| compound | space group | theory | result |
|---|---|---|---|
| SrPuV2O8 | I-4m2, #119 | DFT (r2SCAN) | nearest neighbours (V–O) 1.71 Å; nearest neighbours (Pu–O) 2.36 Å; nearest neighbours (Sr–O) 2.45 Å |
| SrAlSiH | P3m1, #156 | DFT (r2SCAN) | quadrupole coupling size (Al) 6.51 MHz; highest NQR line (Al) 1.95 MHz; field gradient Vzz (Si) -1.23 ×10²¹ V/m²; field gradient's asymmetry (Si) 0.00; field gradient Vzz (H) 0.44 ×10²¹ V/m²; field gradient's asymmetry (H) 0.00 |
| PrScSi | I4/mmm, #139 | DFT (r2SCAN) | volume 24.9 Å³/atom |
| SrCuAlGe2 | I-4m2, #119 | DFT (r2SCAN) | formation energy -0.40 eV/atom |
| CaZr4Ir5 | P4/mmm | DFT (r2SCAN) | volume 18.5 Å³/atom |
| LuCrF6 | Fm-3m, #225 | r²SCAN+U | nearest neighbours (Cr–F) 1.91 Å; nearest neighbours (Lu–F) 2.13 Å |
| Li5ScO4 | P2/m | DFT (r2SCAN) | hole mass (at 4° from [101]) 1.4 m_e; hole mass (at 2° from [10−1]) 3.2 m_e; hole mass (along b) 4.5 m_e |
| Ba2Ni3Ga5 | Ibam, #72 | DFT (r2SCAN) | electrons per atom (filled shells, Ga 4p) 2.4; band centre from the Fermi level (filled shells, Ga 4p) -2.70 eV |